AlIn2N2As in Pm, +0.8% biaxial strain in the (010) plane | DFT (PBEsol) | mean atomic volume 17.1 Å3/atom
AgLiO in R3m | r2SCAN meta-GGA | mean atomic volume 11.9 Å3/atom